Calculated properties

* bare monoclinic-phase ZrO2 (-111) substrate, Cl atom (in Cl3Ge; bonded to Ge, and to Zr of the surface; one of 2 alike) of reacted GeCl4 (split into Cl3Ge (on O and Zr) and Cl (on Zr)), adsorbed at an areal density of 0.75/nm²: r2SCAN ΔSCF on r2SCAN+rVV10 geometries (remark: not checked against measurements; other products may be lower) ΔBE(Cl 2p3/2) vs. Cl bonded to Ge in GeCl4(g) -1.15 eV, initial-state component of the Cl 2p3/2 binding energy shift with respect to Cl bound to Ge in gaseous GeCl4 0.12 eV, core-hole screening part of the Cl 2p3/2 CLS relative to Cl bonded to Ge in an isolated GeCl4 molecule -1.27 eV
* rock-salt lead(II) sulfide, point defect B_{S}: r2SCAN+rVV10 with HSE06 band edges (remark: such peaks were too low in GaN; this method missed its lab check on levels) peak emission energy Eem for electron capture at charge -2 (if radiative) 0.33 eV
* amorphous In-Ga-Zn-O (In:Ga:Zn = 1:2:1), O atom (bonded to 3 In; 3.01 Å from the defect) at interstitial H (charge +1; as a hydroxyl; nearest metals Zn at 2.4 Å, Ga at 2.4 Å, In at 2.6 Å, In at 2.6 Å and In at 2.7 Å): r2SCAN (remark: not checked against measurements; a learned potential made the glass; without the cell's charged background, about 0.2 eV higher per unit of positive charge; with the core hole its sign may differ) ΔEB(O 1s, initial state) with respect to the pristine-film O average -0.28 eV, O 1s binding energy shift in the initial-state approximation, relative to the same atom without the defect 0.30 eV
* NH2/H-terminated AlN(10-10), with one NH2 per surface Al and one H per surface N, reaction N-AlCl2* + N2H4 → N-AlCl(NHNH2)* + HCl (co-reactant's ligand exchange; following N-H* + AlCl3 → N-AlCl2* + HCl; the grafted Al is bonded to one N and two NH2 of the surface), 0.93 nm² supercell: RPBE//r2SCAN+rVV10 (remark: r2SCAN+rVV10 missed its lab check on barriers; a higher saddle may lie on the way) forward activation energy, maximum minimum-to-transition-state rise 1.00 eV, apparent activation energy (TS relative to the separated reactants) 1.01 eV
* Al1 Ir1 (Pm-3m), vacancy-assisted Rh migration, substituting for Al, as a complex with a vacant Al site: r2SCAN (remark: not checked against measurements; the ideal crystal is unstable in this method; an upper bound; activation energies built on it missed their lab check) activation energy for migration in three dimensions 2.29 eV, E_saddle,max (solute hops) − E_min (solute–vacancy pair) 1.71 eV
* CH2CH2OH adsorbed on Ru(0001) precovered with 9.8 CO per nm², 1.02 nm² cell: rev-vdW-DF2 (remark: this method missed its lab check on clean surfaces) formation energy relative to CH4(g), H2O(g) and H2(g) 1.12 eV, adsorption energy difference from the bare surface (positive if weaker) -0.07 eV
* gas-phase dissociation LaCp2Br → LaCpBr + Cp: r2SCAN-D4//ωB97X-D3(BJ) (remark: not checked against measurements) 0 K bond dissociation energy 4.14 eV
* reaction Rh(Cp)* → Rh* + (Cp)* on Rh(100): RPBE//rev-vdW-DF2 intrinsic activation energy of the surface step, from the adsorbed reactant 1.29 eV